Compound	Space group	System	Functional	Result
cubic HfCuRhIn	F-43m, #216	-	DFT-LDA	volume 15.8 Å³/atom
orthorhombic Ga5AlAs6	C222, #21	-	r²SCAN0	computed band gap 2.56 eV
AuZn5	P-62m	at 2.5 GPa	TM	computed band gap 0.00 eV
monoclinic B3AlN3As	Cm, #8	-	HISS	volume 8.6 Å³/atom